Relaxed structures from a DFT study of Sb on Si's site at the Frank partial of vacancy type in Si (Fd-3m)

They can include metastable forms and reference structures, such as a clean host or a free molecule. Learned potentials proposed many of the starting structures, and made any amorphous part.

The defect in the dipole's cell (SbSi615, net moment 1 μB), relaxed in r2SCAN:
616
Lattice="21.269 -20.057 -2.2998 19.0102 20.057 1.6686 0 0 15.3992" pbc="T T T"
Si 31.867 -7.068 -0.565
Si 34.037 -6.044 -0.587
Si 34.048 -3.647 -0.612
Si 29.592 -3.138 -0.609
Si 36.284 -2.787 -0.621
Si 23.001 -13.385 -0.36
Si 23.031 -11.033 -0.365
Si 29.716 -10.606 -0.449
Si 25.259 -10.162 -0.394
Si 25.292 -7.802 -0.395
Si 20.736 -7.299 -0.357
Si 27.482 -6.798 -0.434
Si 20.727 -4.993 -0.352
Si 27.513 -4.418 -0.422
Si 22.928 -4.218 -0.362
Si 18.593 -1.136 -0.367
Si 18.445 -17.274 -0.336
Si 20.718 -16.523 -0.345
Si 20.745 -14.172 -0.34
Si 16.191 -13.316 -0.302
Si 16.202 -10.955 -0.294
Si 18.483 -10.34 -0.328
Si 18.497 -8.022 -0.336
Si 14.018 -6.881 -0.292
Si 14.035 -4.548 -0.328
Si 16.341 -4.17 -0.343
Si 22.746 -1.939 -0.295
Si 11.76 -9.714 -0.195
Si 11.729 -7.327 -0.163
Si 24.854 -1.119 -0.226
Si 7.36 -6.054 -0.083
Si 24.808 1.148 -0.135
Si 7.393 -3.637 -0.042
Si 9.663 -2.887 -0.047
Si 2.823 -0.383 0.044
Si 27.08 1.422 -0.032
Si 7.315 0.437 0.132
Si 9.55 -0.35 0.242
Si 30.792 0.478 0.926
Si 32.979 -0.413 1.18
Si 30.753 -3.933 1.295
Si 32.908 -2.86 1.311
Si 13.178 -1.369 1.278
Si 39.71 -0.38 1.307
Si 37.465 0.399 1.284
Si 30.633 2.956 1.348
Si 30.728 -6.352 1.362
Si 15.456 -1.139 1.434
Si 32.906 3.672 1.361
Si 32.927 6.087 1.407
Si 26.37 -13.264 1.537
Si 26.397 -10.89 1.525
Si 28.577 -9.893 1.482
Si 28.614 -7.509 1.475
Si 24.124 -7.142 1.538
Si 26.316 -3.867 1.528
Si 15.428 1.126 1.531
Si 28.554 7.357 1.489
Si 28.522 9.743 1.521
Si 21.865 -17.289 1.577
Si 24.123 -16.493 1.57
Si 17.323 -14.12 1.615
Si 24.143 -14.131 1.562
Si 19.6 -13.422 1.59
Si 19.625 -11.083 1.591
Si 21.879 -10.318 1.565
Si 15.111 -10.094 1.64
Si 21.897 -7.985 1.563
Si 15.107 -7.75 1.627
Si 17.397 -7.242 1.593
Si 17.418 -4.944 1.582
Si 24.122 -4.813 1.553
Si 19.636 -4.227 1.576
Si 12.966 -3.656 1.595
Si 19.605 -1.921 1.567
Si 21.747 -1.149 1.628
Si 17.534 1.95 1.605
Si 26.248 4.577 1.643
Si 26.264 6.91 1.611
Si 21.8 10.358 1.649
Si 24.081 10.979 1.615
Si 24.096 13.341 1.625
Si 12.836 -10.643 1.713
Si 26.057 -1.577 1.707
Si 21.691 1.151 1.678
Si 17.356 4.228 1.679
Si 23.944 4.189 1.659
Si 12.773 4.421 1.739
Si 19.556 5.006 1.669
Si 19.546 7.312 1.676
Si 14.99 7.809 1.714
Si 21.785 8.039 1.655
Si 15.022 10.169 1.716
Si 17.251 11.043 1.686
Si 17.281 13.396 1.683
Si 19.537 14.186 1.663
Si 19.567 16.536 1.67
Si 21.84 17.29 1.662
Si 8.414 -6.997 1.826
Si 10.658 -6.37 1.788
Si 10.662 -3.952 1.837
Si 23.832 1.919 1.778
Si 12.801 6.799 1.754
Si 10.565 10.587 1.763
Si 3.979 -3.553 1.911
Si 6.249 -2.804 1.9
Si 3.997 2.797 1.945
Si 10.693 3.144 1.933
Si 6.231 3.656 1.935
Si 6.241 6.048 1.909
Si 8.418 7.049 1.876
Si 6.198 -0.391 2.03
Si 27.58 0.213 1.958
Si 3.962 0.405 1.981
Si 10.566 0.679 2.224
Sb 29.768 -0.725 2.982
Si 12.604 -0.12 3.145
Si 34.086 0.42 3.143
Si 34.053 -3.644 3.237
Si 36.287 -2.784 3.229
Si 36.321 -0.391 3.193
Si 31.868 -7.058 3.296
Si 34.038 -6.043 3.262
Si 29.571 -3.426 3.257
Si 34.034 2.834 3.276
Si 36.307 3.573 3.264
Si 29.627 3.977 3.343
Si 31.871 7.026 3.35
Si 29.716 -10.601 3.403
Si 27.452 -6.867 3.416
Si 27.456 -4.514 3.438
Si 16.451 -1.901 3.38
Si 29.627 6.398 3.39
Si 18.444 -17.277 3.514
Si 20.715 -16.527 3.505
Si 20.741 -14.178 3.511
Si 22.995 -13.395 3.49
Si 23.021 -11.047 3.485
Si 18.486 -10.338 3.522
Si 25.245 -10.188 3.456
Si 18.5 -8.02 3.514
Si 25.268 -7.839 3.456
Si 20.739 -7.298 3.493
Si 20.73 -4.991 3.498
Si 14.035 -4.548 3.522
Si 16.341 -4.171 3.507
Si 22.931 -4.216 3.489
Si 18.593 -1.137 3.483
Si 18.538 1.163 3.534
Si 14.219 1.583 3.451
Si 25.175 7.774 3.543
Si 25.173 10.118 3.532
Si 27.446 10.673 3.463
Si 16.195 -13.312 3.551
Si 16.204 -10.952 3.558
Si 14.018 -6.882 3.558
Si 22.752 -1.937 3.558
Si 24.859 -1.111 3.632
Si 20.68 1.936 3.595
Si 27.318 3.694 3.571
Si 13.972 3.868 3.639
Si 20.65 4.242 3.59
Si 16.16 4.821 3.614
Si 22.867 4.962 3.584
Si 16.157 7.149 3.631
Si 22.887 7.26 3.576
Si 18.384 7.996 3.605
Si 18.402 10.328 3.606
Si 13.88 10.889 3.646
Si 20.656 11.098 3.58
Si 13.909 13.267 3.634
Si 20.683 13.437 3.583
Si 16.136 14.138 3.611
Si 22.96 14.14 3.558
Si 16.159 16.502 3.603
Si 18.417 17.3 3.597
Si 11.761 -9.714 3.656
Si 11.729 -7.327 3.687
Si 24.82 1.156 3.728
Si 11.665 7.493 3.691
Si 11.703 9.882 3.686
Si 7.359 -6.054 3.767
Si 7.393 -3.636 3.808
Si 9.662 -2.887 3.803
Si 9.56 6.321 3.801
Si 2.824 -0.383 3.894
Si 0.578 0.392 3.871
Si 27.094 1.409 3.882
Si 7.367 2.872 3.864
Si 9.548 3.891 3.851
Si 7.314 0.437 3.981
Si 9.548 -0.35 4.091
Si 13.177 -1.369 5.127
Si 33.032 -0.419 5.075
Si 37.462 0.396 5.132
Si 30.853 0.474 5.105
Si 30.731 -6.351 5.234
Si 30.761 -3.935 5.21
Si 32.922 -2.86 5.162
Si 39.708 -0.38 5.155
Si 32.913 3.682 5.224
Si 28.578 -9.891 5.338
Si 28.615 -7.506 5.332
Si 15.455 -1.138 5.284
Si 30.643 2.971 5.26
Si 32.932 6.093 5.26
Si 28.554 7.357 5.338
Si 21.866 -17.289 5.428
Si 24.123 -16.492 5.42
Si 24.143 -14.131 5.412
Si 19.601 -13.422 5.441
Si 26.371 -13.263 5.389
Si 19.625 -11.083 5.442
Si 26.398 -10.889 5.376
Si 21.879 -10.318 5.416
Si 21.896 -7.986 5.415
Si 17.397 -7.242 5.442
Si 24.123 -7.145 5.39
Si 17.418 -4.945 5.432
Si 24.119 -4.817 5.406
Si 19.636 -4.227 5.426
Si 26.308 -3.871 5.388
Si 12.965 -3.656 5.445
Si 19.606 -1.921 5.417
Si 15.427 1.127 5.38
Si 28.523 9.743 5.369
Si 17.325 -14.12 5.467
Si 15.111 -10.093 5.491
Si 15.108 -7.749 5.477
Si 21.748 -1.15 5.479
Si 21.69 1.15 5.53
Si 17.534 1.95 5.454
Si 17.355 4.229 5.528
Si 23.945 4.189 5.51
Si 26.249 4.576 5.497
Si 19.556 5.006 5.518
Si 26.265 6.909 5.463
Si 19.546 7.313 5.525
Si 21.785 8.039 5.504
Si 21.8 10.358 5.499
Si 17.25 11.043 5.535
Si 24.081 10.98 5.465
Si 24.095 13.341 5.475
Si 17.281 13.396 5.533
Si 19.536 14.186 5.512
Si 19.566 16.536 5.519
Si 21.839 17.29 5.511
Si 12.837 -10.642 5.564
Si 10.658 -6.37 5.637
Si 26.074 -1.579 5.553
Si 23.83 1.919 5.635
Si 12.772 4.421 5.589
Si 12.8 6.799 5.604
Si 14.989 7.809 5.564
Si 15.021 10.169 5.565
Si 10.566 10.596 5.618
Si 8.414 -6.997 5.675
Si 10.661 -3.952 5.686
Si 8.418 7.052 5.728
Si 3.979 -3.553 5.761
Si 6.249 -2.803 5.75
Si 3.962 0.405 5.831
Si 3.997 2.798 5.795
Si 10.692 3.144 5.782
Si 6.232 3.657 5.785
Si 6.242 6.051 5.76
Si 6.198 -0.391 5.88
Si 27.686 0.134 5.85
Si 10.565 0.679 6.073
Si 29.712 -0.656 6.823
Si 12.603 -0.12 6.994
Si 34.124 0.413 7.02
Si 34.038 -6.046 7.114
Si 34.052 -3.649 7.091
Si 29.596 -3.139 7.096
Si 36.287 -2.787 7.08
Si 36.348 -0.393 7.058
Si 34.046 2.827 7.13
Si 36.313 3.573 7.117
Si 31.869 -7.07 7.156
Si 16.451 -1.902 7.229
Si 29.621 4.004 7.209
Si 29.621 6.415 7.247
Si 31.87 7.029 7.202
Si 23.002 -13.385 7.34
Si 23.031 -11.033 7.336
Si 29.715 -10.606 7.256
Si 25.26 -10.162 7.306
Si 25.292 -7.803 7.307
Si 20.736 -7.3 7.344
Si 27.483 -6.799 7.267
Si 20.726 -4.993 7.349
Si 27.514 -4.419 7.284
Si 22.927 -4.219 7.34
Si 18.592 -1.136 7.332
Si 14.218 1.583 7.3
Si 27.446 10.673 7.312
Si 18.449 -17.274 7.366
Si 20.72 -16.522 7.356
Si 20.747 -14.172 7.361
Si 16.188 -13.321 7.4
Si 16.2 -10.958 7.407
Si 18.482 -10.342 7.372
Si 18.497 -8.023 7.365
Si 14.018 -6.881 7.408
Si 14.035 -4.547 7.372
Si 16.34 -4.171 7.356
Si 22.755 -1.938 7.406
Si 18.537 1.164 7.383
Si 20.678 1.936 7.445
Si 27.319 3.678 7.42
Si 20.649 4.242 7.439
Si 22.867 4.963 7.434
Si 22.887 7.261 7.426
Si 25.175 7.775 7.393
Si 25.173 10.119 7.382
Si 20.656 11.099 7.429
Si 20.683 13.437 7.432
Si 22.96 14.141 7.408
Si 18.417 17.3 7.447
Si 11.76 -9.713 7.506
Si 11.729 -7.326 7.537
Si 24.865 -1.119 7.475
Si 13.971 3.869 7.489
Si 16.16 4.821 7.463
Si 16.156 7.149 7.48
Si 11.665 7.492 7.542
Si 18.383 7.996 7.455
Si 11.702 9.881 7.538
Si 18.402 10.329 7.455
Si 13.879 10.889 7.495
Si 13.909 13.267 7.485
Si 16.136 14.139 7.461
Si 16.16 16.502 7.454
Si 7.359 -6.053 7.616
Si 24.834 1.148 7.572
Si 7.393 -3.636 7.658
Si 9.662 -2.887 7.653
Si 2.823 -0.383 7.743
Si 0.578 0.392 7.72
Si 27.113 1.385 7.722
Si 7.367 2.872 7.714
Si 9.547 3.891 7.701
Si 9.559 6.32 7.651
Si 7.314 0.437 7.831
Si 9.549 -0.349 7.941
Si 30.735 0.374 8.792
Si 32.971 -0.421 8.896
Si 30.741 -3.887 9.026
Si 32.916 -2.86 9.011
Si 13.177 -1.368 8.976
Si 39.719 -0.38 9.011
Si 37.479 0.398 8.991
Si 30.722 -6.321 9.072
Si 15.454 -1.138 9.133
Si 30.624 2.912 9.074
Si 32.893 3.659 9.068
Si 32.923 6.078 9.109
Si 26.372 -13.259 9.238
Si 26.4 -10.883 9.226
Si 28.578 -9.883 9.185
Si 28.618 -7.494 9.18
Si 24.126 -7.14 9.239
Si 26.315 -3.86 9.232
Si 15.425 1.127 9.229
Si 28.551 7.364 9.193
Si 28.521 9.748 9.223
Si 21.869 -17.288 9.278
Si 24.125 -16.49 9.27
Si 17.322 -14.123 9.316
Si 24.145 -14.128 9.262
Si 19.6 -13.422 9.29
Si 19.626 -11.083 9.291
Si 21.88 -10.317 9.265
Si 15.109 -10.095 9.34
Si 21.899 -7.984 9.264
Si 15.106 -7.751 9.327
Si 17.396 -7.243 9.292
Si 17.416 -4.945 9.282
Si 24.125 -4.812 9.253
Si 19.634 -4.228 9.276
Si 12.965 -3.656 9.295
Si 19.606 -1.922 9.265
Si 21.748 -1.151 9.326
Si 17.532 1.95 9.303
Si 26.248 4.571 9.341
Si 26.264 6.906 9.31
Si 21.8 10.358 9.348
Si 24.081 10.981 9.314
Si 24.095 13.342 9.324
Si 12.836 -10.645 9.412
Si 26.071 -1.572 9.407
Si 21.693 1.15 9.376
Si 17.355 4.229 9.378
Si 23.944 4.186 9.358
Si 12.773 4.422 9.439
Si 19.555 5.007 9.367
Si 19.545 7.313 9.374
Si 14.99 7.809 9.413
Si 21.784 8.04 9.353
Si 15.022 10.169 9.414
Si 17.25 11.043 9.385
Si 17.281 13.396 9.382
Si 19.537 14.186 9.362
Si 19.567 16.536 9.369
Si 21.839 17.29 9.361
Si 8.413 -6.994 9.525
Si 10.657 -6.369 9.487
Si 10.661 -3.951 9.536
Si 23.835 1.915 9.474
Si 12.801 6.799 9.454
Si 10.565 10.586 9.474
Si 3.979 -3.553 9.611
Si 6.249 -2.803 9.6
Si 3.998 2.797 9.645
Si 10.692 3.144 9.632
Si 6.232 3.656 9.636
Si 6.241 6.048 9.611
Si 8.418 7.049 9.579
Si 6.199 -0.391 9.73
Si 27.686 0.136 9.705
Si 3.962 0.404 9.68
Si 10.565 0.679 9.923
Si 29.714 -0.669 10.648
Si 12.603 -0.12 10.845
Si 34.091 0.407 10.845
Si 34.053 -3.648 10.938
Si 29.589 -3.14 10.94
Si 36.287 -2.787 10.929
Si 36.327 -0.393 10.895
Si 31.863 -7.05 10.995
Si 34.039 -6.044 10.962
Si 34.036 2.822 10.975
Si 36.306 3.571 10.964
Si 29.623 3.979 11.037
Si 31.868 7.023 11.049
Si 29.717 -10.598 11.103
Si 27.48 -6.798 11.116
Si 27.514 -4.421 11.13
Si 16.451 -1.901 11.078
Si 29.624 6.399 11.088
Si 18.447 -17.276 11.212
Si 20.719 -16.523 11.204
Si 20.745 -14.173 11.21
Si 23.001 -13.385 11.189
Si 16.188 -13.32 11.248
Si 23.03 -11.034 11.185
Si 18.483 -10.341 11.221
Si 25.258 -10.163 11.156
Si 18.497 -8.023 11.214
Si 25.291 -7.804 11.155
Si 20.737 -7.299 11.193
Si 20.729 -4.992 11.197
Si 14.034 -4.548 11.221
Si 16.339 -4.171 11.206
Si 22.93 -4.217 11.187
Si 18.592 -1.137 11.181
Si 18.536 1.163 11.23
Si 14.219 1.582 11.15
Si 25.173 7.776 11.238
Si 25.172 10.12 11.23
Si 27.444 10.678 11.162
Si 16.2 -10.958 11.256
Si 14.018 -6.881 11.257
Si 22.751 -1.937 11.255
Si 24.858 -1.114 11.324
Si 20.677 1.936 11.289
Si 27.318 3.682 11.266
Si 13.972 3.868 11.338
Si 20.648 4.242 11.288
Si 16.16 4.821 11.313
Si 22.866 4.962 11.282
Si 16.157 7.149 11.33
Si 22.886 7.26 11.274
Si 18.384 7.996 11.305
Si 18.402 10.328 11.305
Si 13.882 10.888 11.346
Si 20.656 11.098 11.279
Si 13.911 13.265 11.335
Si 20.683 13.437 11.282
Si 16.138 14.137 11.311
Si 22.96 14.141 11.258
Si 16.161 16.5 11.305
Si 18.419 17.3 11.298
Si 11.76 -9.714 11.354
Si 11.728 -7.327 11.386
Si 24.827 1.152 11.42
Si 11.667 7.49 11.393
Si 11.705 9.878 11.391
Si 7.359 -6.053 11.467
Si 7.393 -3.636 11.508
Si 9.662 -2.887 11.503
Si 9.561 6.32 11.502
Si 2.829 -0.383 11.596
Si 0.585 0.392 11.573
Si 27.104 1.392 11.564
Si 7.368 2.872 11.564
Si 9.549 3.89 11.552
Si 7.314 0.437 11.681
Si 9.549 -0.35 11.791
Si 30.743 0.37 12.613
Si 32.977 -0.422 12.744
Si 13.178 -1.369 12.827
Si 37.467 0.397 12.829
Si 30.721 -6.318 12.921
Si 30.739 -3.884 12.871
Si 32.918 -2.859 12.858
Si 39.712 -0.38 12.855
Si 30.623 2.912 12.92
Si 32.892 3.66 12.915
Si 28.578 -9.882 13.034
Si 28.618 -7.492 13.028
Si 15.456 -1.138 12.983
Si 32.923 6.078 12.957
Si 28.551 7.363 13.032
Si 21.866 -17.287 13.127
Si 24.124 -16.49 13.12
Si 24.145 -14.128 13.111
Si 19.601 -13.421 13.139
Si 26.372 -13.259 13.087
Si 19.626 -11.083 13.141
Si 26.399 -10.883 13.075
Si 21.88 -10.316 13.114
Si 21.899 -7.983 13.113
Si 17.396 -7.243 13.141
Si 24.126 -7.139 13.087
Si 17.417 -4.945 13.131
Si 24.124 -4.811 13.103
Si 19.635 -4.227 13.125
Si 26.314 -3.861 13.077
Si 12.965 -3.656 13.145
Si 19.603 -1.922 13.115
Si 15.428 1.127 13.08
Si 28.521 9.747 13.067
Si 17.324 -14.121 13.164
Si 15.11 -10.094 13.189
Si 15.107 -7.75 13.176
Si 21.745 -1.15 13.175
Si 21.684 1.15 13.223
Si 17.535 1.95 13.153
Si 17.356 4.229 13.228
Si 23.942 4.188 13.207
Si 26.245 4.581 13.183
Si 19.556 5.006 13.218
Si 26.262 6.913 13.156
Si 19.546 7.313 13.225
Si 21.785 8.039 13.203
Si 21.8 10.358 13.198
Si 17.251 11.043 13.236
Si 24.081 10.98 13.164
Si 24.095 13.341 13.174
Si 17.282 13.395 13.233
Si 19.538 14.186 13.213
Si 19.567 16.536 13.22
Si 21.84 17.29 13.212
Si 12.836 -10.643 13.261
Si 10.658 -6.37 13.337
Si 26.063 -1.574 13.254
Si 23.823 1.918 13.319
Si 12.773 4.418 13.289
Si 12.803 6.795 13.304
Si 14.99 7.808 13.264
Si 15.023 10.169 13.265
Si 10.566 10.6 13.318
Si 8.414 -6.998 13.375
Si 10.662 -3.952 13.386
Si 8.42 7.054 13.428
Si 3.979 -3.554 13.461
Si 6.249 -2.804 13.45
Si 27.674 0.138 13.536
Si 3.965 0.406 13.532
Si 3.999 2.799 13.495
Si 10.693 3.142 13.482
Si 6.233 3.659 13.486
Si 6.243 6.053 13.46
Si 6.2 -0.391 13.581
Si 10.566 0.678 13.773
Si 29.707 -0.661 14.461
Si 36.335 -0.392 14.743
Si 12.604 -0.121 14.694
Si 34.104 0.411 14.686
Si 34.041 2.825 14.819
Si 36.31 3.572 14.812
Si 16.451 -1.901 14.929
Si 29.619 4 14.871
Si 29.62 6.414 14.932
Si 31.868 7.027 14.897
Si 14.22 1.582 15.001
Si 27.446 10.672 15.012
Si 18.538 1.164 15.082
Si 20.679 1.936 15.143
Si 27.315 3.707 15.109
Si 20.649 4.242 15.139
Si 22.867 4.963 15.132
Si 22.887 7.261 15.125
Si 25.175 7.775 15.09
Si 25.172 10.119 15.081
Si 20.656 11.098 15.129
Si 20.684 13.437 15.132
Si 22.96 14.14 15.108
Si 18.417 17.3 15.147
Si 13.973 3.867 15.189
Si 16.161 4.821 15.164
Si 16.157 7.148 15.181
Si 11.667 7.489 15.239
Si 18.384 7.995 15.155
Si 11.705 9.878 15.233
Si 18.403 10.328 15.156
Si 13.881 10.888 15.195
Si 13.909 13.266 15.185
Si 16.137 14.137 15.161
Si 16.159 16.501 15.154
Si 9.561 6.319 15.35
Si 0.577 0.393 15.42
Si 7.368 2.872 15.413
Si 9.549 3.889 15.4
